Computed values

1. clean Ru(0001) surface, reaction Ru(tmm)(CO)3 → Ru(tmm)(CO)2* + CO* (Ru(tmm)(CO)3 = tricarbonyl(trimethylenemethane)ruthenium) at a full inhibitor layer of trimethylamine (bound by NMe3 → C3H8N* + ½ H2; 3.2 per nm²), less one molecule per cell,, 10 Pa gas pressure, 1.57 nm² cell: transition-state theory on rev-vdW-DF2//r²SCAN+rVV10 (remark: not checked against measurements; from a constrained structure, not a true saddle; the inhibitors move aside, over an unknown barrier; the top may be a constrained point on the way into the layer; with estimated vibrations) log₁₀ of the net reaction rate per surface site (s⁻¹) at 150 °C, side reactions ignored -2.3, log₁₀ of the net reaction rate per surface site (s⁻¹) at 250 °C, side reactions ignored -2.0, log₁₀ of the net reaction rate per surface site (s⁻¹) at 350 °C, side reactions ignored -1.8
2. non-crystalline TiO2 with 4.1 surface OH groups per square nanometer, reaction O-H* + HfCl4 → O-HfCl3* + HCl at a full inhibitor layer of aniline (bound by aniline + OH* → C6H6N* + H2O; 2.7 per nm²), less one molecule per cell,, 10 Pa gas pressure, 1.46 nm² cell: transition-state theory on r²SCAN+rVV10 (remark: not checked against measurements; one patch of a glass that a learned potential made; with estimated vibrations) log₁₀ of the net reaction rate per surface site (s⁻¹) at 150 °C, side reactions ignored 1.9, log₁₀ of the net reaction rate per surface site (s⁻¹) at 250 °C, side reactions ignored 3.9, log₁₀ of the net reaction rate per surface site (s⁻¹) at 350 °C, side reactions ignored 4.1
3. clean Cu(111) surface, reaction Ru(EtCp)2 → C14H17Ru* + H* (by C-H scission; Ru(EtCp)2 = bis(ethylcyclopentadienyl)ruthenium) at a full inhibitor layer of methanethiol (bound by MeSH → CH3S* + ½ H2; 6.1 per nm²), less one molecule per cell,, 10 Pa gas pressure, 1.48 nm² cell: transition-state theory on optB88-vdW//r²SCAN+rVV10 (remark: not checked against measurements; an unconfirmed saddle; assumes that the H is carried off; the inhibitors move aside, over an unknown barrier; with estimated vibrations) log₁₀ of the net reaction rate per surface site (s⁻¹) at 150 °C, side reactions ignored -12.3, log₁₀ of the net reaction rate per surface site (s⁻¹) at 250 °C, side reactions ignored -10.1, log₁₀ of the net reaction rate per surface site (s⁻¹) at 350 °C, side reactions ignored -8.5
4. bare TiN(100), reaction [C4H7O]* + HfCl4 → Cl* + [C4H7O]HfCl3* at a full inhibitor layer of butanal (bound by butanal → C4H7O* + ½ H2; 5.6 per nm²), less one molecule per cell,, 1.78 nm² cell, gas at 10 Pa: transition-state theory on optB88-vdW//r²SCAN+rVV10 (remark: not checked against measurements; from a constrained structure, not a true saddle; in the adsorbed product the ligand only bridges to the surface; the rate leaves out the wait in a deeper state, so may be far too fast; the top may be a constrained point on the way into the layer; with estimated vibrations) log₁₀ of the net reaction rate per surface site (s⁻¹) at 150 °C, side reactions ignored 2.6, log₁₀ of the net reaction rate per surface site (s⁻¹) at 250 °C, side reactions ignored 2.0, log₁₀ of the net reaction rate per surface site (s⁻¹) at 350 °C, side reactions ignored 1.4
5. non-crystalline HfO2 with 6.7 surface OH groups per square nanometer, reaction O-H* + HfCp2Me2 → O-Hf(C5H5)Me2* + CpH (HfCp2Me2 = bis(cyclopentadienyl)dimethylhafnium) at a full inhibitor layer of (dimethylamino)trimethylsilane (bound by SiMe3(NMe2) + H* → SiC3H9* + C2H7N; 2.5 per nm²), 10 Pa gas pressure, 1.19 nm² cell: transition-state theory on ωB97M-V//r²SCAN+rVV10 (remark: not checked against measurements; from a constrained structure, not a true saddle; one patch of a glass that a learned potential made; with estimated vibrations) log₁₀ of the net reaction rate per surface site (s⁻¹) at 150 °C, side reactions ignored -22.6, log₁₀ of the net reaction rate per surface site (s⁻¹) at 250 °C, side reactions ignored -18.8, log₁₀ of the net reaction rate per surface site (s⁻¹) at 350 °C, side reactions ignored -16.2
6. clean W(110) surface, reaction MoF6 → MoF5* + F* at a full inhibitor layer of acetic acid (bound by AcOH → C2H3O2* + ½ H2; 7.4 per nm²), less one molecule per cell,, 10 Pa gas pressure, 1.48 nm² cell: transition-state theory on rev-vdW-DF2//r²SCAN+rVV10 (remark: not checked against measurements; a product has no bond to the surface, and might desorb; each molecule is taken to wait as the bound ion; the adsorbed precursor is ionized, so this holds only at about one per cell; the product can fall back, so it assumes a further step that takes 1 s; with estimated vibrations) log₁₀ of the net reaction rate per surface site (s⁻¹) at 250 °C, side reactions ignored -1.5, log₁₀ of the net reaction rate per surface site (s⁻¹) at 400 °C, side reactions ignored 0.0, log₁₀ of the net reaction rate per surface site (s⁻¹) at 550 °C, side reactions ignored -2.1
7. α-cristobalite SiO2(101) with 4.9 OCH3 per nm², reaction OMe* + BuSH → SBu* + MeOH (BuSH = butanethiol), 1.63 nm² cell, gas at 10 Pa: transition-state theory on optB88-vdW//r²SCAN+rVV10 (remark: r2SCAN+rVV10 missed its lab check on sticking probabilities) log₁₀ of the net reaction rate per surface site (s⁻¹) at 150 °C, side reactions ignored -18.8, log₁₀ of the net reaction rate per surface site (s⁻¹) at 250 °C, side reactions ignored -15.5, log₁₀ of the net reaction rate per surface site (s⁻¹) at 350 °C, side reactions ignored -13.3, log₁₀ of the net reaction rate per surface site (s⁻¹) at 450 °C, side reactions ignored -11.7
8. a-Si3N4 with an areal density of 4.3 per nm² for NH2 and 4.3 per nm² for NH, reaction N-H* + SiMe3(NEt2) → N-SiMe3* + HNEt2 (SiMe3(NEt2) = (diethylamino)trimethylsilane), 10 Pa gas pressure, 1.16 nm² cell: transition-state theory on r²SCAN+rVV10 (remark: this method missed its lab check on sticking probabilities; its edge-sharing tetrahedra may be unusually reactive; one patch of a glass that a learned potential made; the slab has a lower form) log₁₀ of the net reaction rate per surface site (s⁻¹) at 150 °C, side reactions ignored -12.6, log₁₀ of the net reaction rate per surface site (s⁻¹) at 250 °C, side reactions ignored -10.8, log₁₀ of the net reaction rate per surface site (s⁻¹) at 350 °C, side reactions ignored -9.6, log₁₀ of the net reaction rate per surface site (s⁻¹) at 450 °C, side reactions ignored -8.7
9. Cu2O(100) with 5.6 bridging OH/nm² (model of native copper oxide), reaction C6H6N* + H* → aniline at a full inhibitor layer of aniline (bound by aniline + OH* → C6H6N* + H2O; 4.2 per nm²), 1.43 nm² supercell: transition-state theory on rev-vdW-DF2//r²SCAN+rVV10 (remark: r2SCAN+rVV10 missed its lab check on layers' densities and losses; a higher saddle may lie on the way; the loss may only thin the layer) log₁₀ of the net reaction rate per surface site (s⁻¹) at 150 °C, side reactions ignored -14.9, log₁₀ of the net reaction rate per surface site (s⁻¹) at 250 °C, side reactions ignored -8.5, log₁₀ of the net reaction rate per surface site (s⁻¹) at 350 °C, side reactions ignored -4.2, log₁₀ of the net reaction rate per surface site (s⁻¹) at 450 °C, side reactions ignored -1.1
10. clean Mo(110) surface, reaction Mo(cht)(CO)3 → Mo(cht)(CO)2* + CO* (Mo(cht)(CO)3 = tricarbonyl(cycloheptatriene)molybdenum), 10 Pa gas pressure, 1.12 nm² cell: transition-state theory on optB88-vdW//r²SCAN+rVV10 (remark: r2SCAN+rVV10 missed its lab check on sticking probabilities; a higher saddle may lie on the way; the adsorbed molecule has a nearly broken bond; the product can fall back, so it assumes a further step that takes 1 s) log₁₀ of the net reaction rate per surface site (s⁻¹) at 150 °C, side reactions ignored 2.7, log₁₀ of the net reaction rate per surface site (s⁻¹) at 250 °C, side reactions ignored 2.2, log₁₀ of the net reaction rate per surface site (s⁻¹) at 350 °C, side reactions ignored 1.8, log₁₀ of the net reaction rate per surface site (s⁻¹) at 450 °C, side reactions ignored 1.5
11. non-crystalline Al2O3 with 7.2 surface OH groups per square nanometer, reaction [C6H5O]* + MoCl5 → Cl* + [C6H5O]MoCl4 at a full inhibitor layer of phenol (bound by phenol + OH* → C6H5O* + H2O; 3.6 per nm²), less one molecule per cell,, 10 Pa gas pressure, 1.11 nm² cell: transition-state theory on rev-vdW-DF2//r²SCAN+rVV10 (remark: not checked against measurements; from a constrained structure, not a true saddle; one patch of a glass that a learned potential made; the products lie above the transition state; the separated products may be too high; the slab has a lower form; with estimated vibrations) log₁₀ of the net reaction rate per surface site (s⁻¹) at 250 °C, side reactions ignored 1.3, log₁₀ of the net reaction rate per surface site (s⁻¹) at 400 °C, side reactions ignored 0.8, log₁₀ of the net reaction rate per surface site (s⁻¹) at 550 °C, side reactions ignored 0.6
12. (2×1)-reconstructed Si(100) with each dimer capped by one NH2 and one H (NH2 groups all on the same side of the row), reaction NH2* + BuSH → SBu* + NH3 (BuSH = butanethiol), 10 Pa gas pressure, 1.18 nm² cell: transition-state theory on r²SCAN+rVV10 (remark: this method missed its lab check on sticking probabilities) log₁₀ of the net reaction rate per surface site (s⁻¹) at 150 °C, side reactions ignored -3.5, log₁₀ of the net reaction rate per surface site (s⁻¹) at 250 °C, side reactions ignored -3.3, log₁₀ of the net reaction rate per surface site (s⁻¹) at 350 °C, side reactions ignored -3.1, log₁₀ of the net reaction rate per surface site (s⁻¹) at 450 °C, side reactions ignored -3.0